First-principles data

Formula  Space group  Case  Method  Remark  Result
Ti3Ag3Au  #65  -1.6% equibiaxial strain in (010)  r2SCAN  -  volume 16.7 Å³/atom
Mn3Ge  #194  at a pressure of 8 GPa  r2SCAN  doubtful: the run may have ended in a false, metastable or unconverged electronic or spin state  volume 11.6 Å³/atom
Mg3HfTi2Ag6  #65  +1% [100] uniaxial strain  HISS  -  density of states within about 0.4 eV of the Fermi level 0.389 states/eV per atom; spin polarisation near the Fermi level 3.95 %; largest spin moment on one atom 1.301 μB
Sr4AgAuO6  Cmcm  at 20 GPa  PBEsol  -  computed smallest direct gap 1.621 eV
YGe2TaO8  #119  [001] axis strained by +4.5%, remaining dimensions unchanged  PBEsol  -  mean distance to the nearest neighbour 1.857 Å; shortest distance from Y to its first shell of neighbours 2.217 Å; longest distance from Y to its first shell of neighbours 2.458 Å
Kr  #225  -  PET-OMat-S+D3(BJ) (machine-learned potential)  -  shear modulus (Hill average) 1.00 GPa; Young's modulus (Hill average) 2.77 GPa; elastic constant C11 4.80 GPa; elastic constant C12 3.60 GPa; elastic constant C44 1.41 GPa; Poisson's ratio (Hill average) 0.385
KYHfTiO6  #216  -  LDA  -  mean electron mass 0.49 m_e
Si6CSn4Ge  P1  -  BLYP  -  density of states within about 0.4 eV of the Fermi level 0.080 states/eV per atom
V3Ag2  #139  -  HSE06  without LO-TO splitting  top optical phonon 313 cm-1
Li3MgAl4  #115  -  PET-OMAD-S (machine-learned potential)  -  bulk modulus 46 GPa
β1-Cu3Al  Fm-3m  -1.5% biaxial strain in the (110) plane  LDA  -  density of states within about 0.2 eV of the Fermi level 0.260 states/eV per atom; mean Fermi velocity 11.92 10⁵ m/s
InAlSe3  #36  +1.5% equibiaxial strain in (010)  DD-RSH-CAM  -  computed smallest direct gap 2.369 eV
C6H6O4  #4  -  rVV10  doubtful  hole mass (harmonic mean over directions) 3.717 m_e
Y4BiS3  #139  -  PBEsol  -  bulk modulus 85 GPa
FeCo2Ge4  #12  -  PBEsol+DMFT  -  largest lasting moment of a d shell in the paramagnet 0.289 μB; largest instantaneous moment of a d shell 1.648 μB; mass enhancement of the quasiparticles 1.569
W4Se5S3  Cm  -  rev-vdW-DF2  -  volume 19.7 Å³/atom
InAs  #187  -  mBEEF  doubtful  mean Fermi velocity 10.13 10⁵ m/s
Mg5ZrTa3  C2/c  -  r2SCAN  -  density of states within about 0.4 eV of the Fermi level 0.537 states/eV per atom; energy relative to the Imm2 order 0.273 meV/atom
Sb2Te3  #109  -  PBEsol  -  density of states within about 0.2 eV of the Fermi level 0.202 states/eV per atom
SnHg3S4  #215  +1% equibiaxial strain in (001)  HSE06  -  computed band gap 0.99 eV
MnW3Co8  P-4m2  on the lattice of NbW3Co8  r2SCAN  -  mean distance to the nearest neighbour 2.480 Å; mean distance from the Mn site to its 16 nearest neighbours 2.808 Å
W4ReMo3Sn4  #38  -0.75% equibiaxial strain in (100)  PBEsol  -  volume 18.1 Å³/atom
CuAgBiF8  Cm  -2.25% uniaxial strain along [100], other dimensions held  r2SCAN  -  mean distance to the nearest neighbour 1.952 Å; shortest distance from F to its first shell of neighbours 1.846 Å; longest distance from F to its first shell of neighbours 2.284 Å
Tl2ZnF4  #139  +1% equibiaxial strain in (001)  HSEsol  -  computed smallest direct gap 4.847 eV; median energy of the optical transitions 8.728 eV